First-principles data

Formula & Space group & System & Functional & Remark & Result \\
\hline
bare W(110) slab & - & HfCl4 adsorbed on a full inhibitor layer of 1,3-diisopropylimidazol-2-ylidene (bound by IiPr → C9H15N2* + ½ H2; 1.3 per nm²), supercell area 1.48 nm², p$_{gas}$ = 10 Pa & transition-state theory on optB88-vdW//r2SCAN+rVV10 & not checked against measurements; with estimated vibrations & common logarithm of the fraction of sites occupied by the intact molecule at equilibrium at 250 °C, disregarding reactions 0.0 \\
atomic O adsorbed on hydroxylated wurtzite ZnO(10-10), with 3.0 terminal OH, 3.0 bridging OH and 3.0 H2O per nm² & - & coverage 0.75 per nm², reacted: O2H (with OH from the surface, on Zn) & ωB97M-V//r2SCAN+rVV10 & not checked against measurements; other products may be lower & adsorption energy of the reacted state relative to the gas-phase molecule (negative if exothermic) -1.77 eV \\
N-for-O substitution in amorphous In-Ga oxide with 3 In to every 1 Ga & - & O site with Ga–O = 1.95 Å and In–O = 2.14, 2.26, 2.45 Å before defect formation, E$_F$ = E$_{CBM}$, chemical potentials from ½N$_2$ and ½O$_2$ & HSE06 (relaxed in HSE06) & a learned potential made the glass; not checked against measurements, and a related check on crystals missed; one site in one model & ΔE$_f$ (charge +1) 5.57 eV; ΔE$_f$ (charge 0) 5.02 eV; ΔE$_f$ (charge -1) 4.20 eV \\
gaseous Ir(thd)(CO) & - & name: carbonyl(2,2,6,6-tetramethyl-3,5-heptanedionato)iridium & ωB97X-D3(BJ) & - & net Hirshfeld charge on the Ir atom 0.11 e; Hirshfeld charge on the 2,2,6,6-tetramethyl-3,5-heptanedionato ligand -0.04 e; Hirshfeld charge on the CO ligand -0.07 e \\
an isolated pair of neutral Kr and Ru atoms & - & lowest electronic state found, spin-unrestricted & scalar-relativistic PBE0 & unlike r2SCAN's & twice the total spin projection (2S_z) at 0.3 Å 2; twice the total spin projection (2S_z) at 0.4 Å 0.00 \\
amorphous Al$_2$O$_3$ film surface with an areal OH density of 7.2/nm² & - & Mo(CO)6 adsorbed on a full inhibitor layer of CF3COOH (bound by CF3COOH + OH* → C2O2F3* + H2O; 3.6 per nm²), supercell area of 1.11 nm² & transition-state theory on rev-vdW-DF2//r2SCAN+rVV10 & not checked against measurements; one patch of a glass that a learned potential made; the slab has a lower form; with estimated vibrations & base-10 logarithm of the rate constant for desorption of the intact molecule in s⁻¹ at 150 °C 12.3 \\
alpha-quartz SiO2 & P3221 & P on O's site, charge +1, spin 1, about C1 symmetry, nucleus: O with 2 Si at 1.59 to 1.62 Å, 3.09 Å from the atom with the most spin & DFT-HSE06 & the ground state is unsure & ¹⁷O principal hyperfine coupling constant (smallest in magnitude) -0.10 MHz; ¹⁷O HFC principal value A$_{ii}$ (second largest in magnitude) -0.79 MHz; largest-magnitude principal value of the ¹⁷O hyperfine tensor -9.03 MHz; core correction A$_{1c}$ to the ¹⁷O Fermi-contact hyperfine coupling 2.44 MHz \\
glassy InGaZnO$_4$ & - & O atom (bonded to 3 In; 2.67 Å from the defect) at an O vacancy (charge 0; the missing O was bonded to 2 In and 2 Zn; nearest metals In at 1.7 Å, Zn at 1.8 Å, In at 2.4 Å, Ga at 3.0 Å and Zn at 3.5 Å) & HSE06 on r2SCAN geometries & such values missed their lab check; a learned potential made the glass; includes a lasting rearrangement of the glass & ¹⁷O quadrupole coupling constant (C_Q) 3.97 MHz \\
orthorhombic hafnium(IV) oxide (HfO$_2$) & No. 29 & calcium at an interstitial site (Ca$_\text{i}$), minimum-energy geometry along the jump path & DFT-r2SCAN & depends on the cell's size; a rival form or path lies close; not checked against measurements & trace of the relaxation volume tensor for q = +2, E$_F$ at the VBM 20.1 Å^3; defect relaxation volume in charge state +2 at E$_F$ = E$_{CBM}$ 23.7 Å^3 \\
one adsorbed Ru atom on an Co(10$\bar{1}$0) substrate & - & - & RPBE & - & energy change on exchange with a top-layer atom -0.082 eV \\
gaseous BiF5⁺ & - & doublet, cation of: bismuth pentafluoride & ωB97X-D3(BJ) & - & net Hirshfeld charge on the Bi atom 1.22 e; lowest Hirshfeld partial charge on any F atom -0.09 e; most positive fluorine Hirshfeld atomic charge 0.15 e; spin population (Hirshfeld) of the bismuth atom 0.01; minimum F atomic spin population (Hirshfeld) 0.00; max. Hirshfeld spin on any one F atom 0.99 \\
CsCl-type AgSc & - & after r2SCAN structural relaxation & HSE06 + Boltzmann transport with a constant mean free path & the same calculation in r2SCAN missed its lab check & ordinary low-field Hall coefficient R$_H$ at 295 K (negative for electrons) 0.554 ×10⁻¹⁰ m³/C \\
amorphous multicomponent oxide with In, Ga and Zn cations in a mole ratio of 3:1:1 & - & In atom (neighbours O at 2.04, 2.11, 2.15, 2.17, 2.24 and 2.25 Å; nearest metal Zn at 2.91 Å; 3.69 Å from the defect) at interstitial H (charge 0; as H on metal; nearest metals Zn at 1.7 Å, In at 1.9 Å, In at 3.4 Å, In at 3.5 Å and Zn at 3.6 Å) & LAK on r2SCAN geometries & a learned potential made the glass; the structure isn't a minimum in HSE06; the isotropic part lacks core polarization; this form is never the stable one in HSE06 & A$_{iso}$(¹¹⁵In) -61.8 MHz; principal hyperfine parameter A$_{ii}$ of ¹¹⁵In (smallest in magnitude) -60.7 MHz; middle eigenvalue of the In-115 hyperfine matrix (ordered by magnitude) -61.4 MHz; largest-magnitude eigenvalue of the In-115 hyperfine matrix -63.3 MHz \\
cubic zinc telluride (ZnTe) & No. 216 & substitutional F on the Te site at the (111) intrinsic stacking fault, q = +1 & HSE06 on r2SCAN geometries & not checked against measurements & dopant segregation energy at the site closest to the fault plane, taken from the side of the polar fault with the lower dopant energy, negative values meaning segregation is favored 0.000 eV \\
hydroxylated m-ZrO$_2$($\bar{1}$11) with 4.5 bridging OH/nm² & - & reaction EtOH → OEt* + H* (by O-H scission; EtOH = ethanol), supercell area 1.33 nm², p$_{gas}$ = 10 Pa & transition-state theory on HSE06-D3(BJ)//r2SCAN+rVV10 & r2SCAN+rVV10 missed its lab check on sticking probabilities; a lower path may exist; includes a rearrangement of the surface; with estimated vibrations & log10 of the forward rate constant from the adsorbed state (s⁻¹) at 250 °C 9.0 \\
orthorhombic AuLa & No. 62 & crystal structure from r²SCAN, cell edges b, c, a in order of increasing length & DFT-r2SCAN & - & areal ballistic conductance for transport normal to the (111) plane 0.311 ×10¹⁵ S/m² \\
gas-phase dissociative ionization e⁻ + GeH(vinyl) → GeH + C2H3⁺ + 2 e⁻ & - & - & B2GP-PLYP-D3(BJ)//ωB97X-D3(BJ) & not checked against measurements & thermochemical threshold at 0 K 11.77 eV \\
metal-insulator-metal stack (amorphous ZrO$_2$, TiN(001) electrodes, O excess of 5.2 atoms/nm²) & - & Zr atom (bonded to 7 O at 2.02 to 2.43 Å; 3.3 Å into the amorphous ZrO2 from the electrode's outer plane) in a stack & DFT-r2SCAN & one small model of the interface & ground-state Bader charge of Zr 2.68 e; number of extra electrons on the core-ionised atom in bands within approximately 1 eV of the Fermi level 0.50 \\
[Pd(C$_6$H$_4$N$_3$)(H$_2$O)$_3$]+ in water & - & square planar, singlet, ligand bound by 1 ring N; ligand, in any protonation state: benzotriazole & B3LYP-D4/C-PCM with no outer waters & - & largest harmonic wavenumber 3788 cm⁻¹ \\
Ti(NMe2)4 adsorbed on a free sheet of graphene & - & adsorbed without dissociation, 0.77/nm² & r2SCAN+rVV10 & - & surface preparation energy (distortion to the adsorption geometry) 0.00 eV; deformation energy of the adsorbate 0.09 eV; interaction energy (E$_{int}$) of the distorted fragments, adsorbate and surface -0.74 eV; nonlocal vdW term of the adsorption energy -0.53 eV \\
hexagonal lanthanum sesquioxide & - & iron incorporated on the lanthanum sublattice (Fe$_\text{La}$), ground-state structure at each charge state q & DFT-r2SCAN & the supercell may bias an open shell's anisotropy; not checked against measurements & lowest eigenvalue of the elastic dipole tensor in charge state +1, with the Fermi level at the VBM (positive for lattice expansion) -8.9 eV; median eigenvalue of P$_{ij}$ for q = +1 and E$_F$ = E$_v$ (positive = lattice expansion) -7.2 eV; elastic dipole tensor, max. principal value (q = +1, E$_F$ at VBM, > 0 for expansion) 1.6 eV \\
diamond cubic elemental silicon & - & indium–hydrogen complex (In$_\text{Si}$–H$_\text{i}$), defect charge 0, near-Cs geometry, strictly C1 & DFT-r2SCAN & - & H-Si bond distance at the defect in the 64-site cell with one k-point 1.489 angstrom; total magnetic moment (spin contribution) 0 μ_B \\
the reaction cyclo[CCHCHCHCH]* → cyclo[CCCHCHCH]* + H* on Si-terminated C49-TiSi2(021) (axes a < c < b) & - & - & RPBE//rev-vdW-DF2 & not checked against measurements & surface reaction energy ΔE, each adsorbate in its own cell -0.39 eV \\
wz-CoO(0001) with 5.7 bridging OH nm⁻², as a model of the native oxide on cobalt & - & reaction O-H* + Ru(tmm)(CO)3 → O-Ru(CO)3(tmm·H)* (Ru(tmm)(CO)3 = tricarbonyl(trimethylenemethane)ruthenium), supercell area 1.40 nm², p$_{gas}$ = 10 Pa & transition-state theory on HSE06-D3(BJ)//r2SCAN+rVV10 & r2SCAN+rVV10 missed its lab check on sticking probabilities; the product can fall back, so it assumes a further step that takes 1 s; the saddle may be that of another motion; with estimated vibrations & log10 of the net rate per site in s⁻¹ at 150 °C, for this reaction in the absence of competing ones -11.1; log10 of the net rate per site in s⁻¹ at 250 °C, for this reaction in the absence of competing ones -11.6; log10 of the net rate per site in s⁻¹ at 350 °C, for this reaction in the absence of competing ones -11.9; log10 of the net rate per site in s⁻¹ at 450 °C, for this reaction in the absence of competing ones -12.2 \\